TlBa2LaCu2O7 in Pmm2, #25
functional: DFT (r2SCAN)
density: 7.33 g/cm³
energy above competing phases: -23 meV/atom
cohesive energy: 4.95 eV/atom

AuTe2Br in Cmcm, #63
functional: r²SCAN+D4
density: 7.57 g/cm³

barium lead phosphide BaPb2P2 in P63/mmc, #194
functional: rev-vdW-DF2
density: 6.12 g/cm³
energy above competing phases: 42 meV/atom
states at Fermi level: 0.00 per eV per atom

lithium bismuth iodide Li5BiI2 in R3m, #160
functional: r²SCAN+rVV10
density: 3.76 g/cm³
cohesive energy: 2.64 eV/atom

rubidium dysprosium copper selenide Rb2DyCuSe3 in P63/mmc, #194
functional: DFT (r2SCAN)
density: 5.25 g/cm³
energy above competing phases: 20 meV/atom

barium indium arsenide BaIn2As2 in P63/mmc, #194
functional: DFT (r2SCAN)
density: 5.66 g/cm³
energy above competing phases: -14 meV/atom
cohesive energy: 3.32 eV/atom
states at Fermi level: 0.00 per eV per atom

Cs2KP7 in P1
functional: DFT (r2SCAN)
density: 2.57 g/cm³
energy above competing phases: 31 meV/atom
cohesive energy: 3.10 eV/atom

Na-Li-Pb compound NaLi2Pb in Fm-3m, #225
functional: DFT (r2SCAN)
density: 4.76 g/cm³
energy above competing phases: 13 meV/atom
cohesive energy: 2.09 eV/atom
states at Fermi level: 0.41 per eV per atom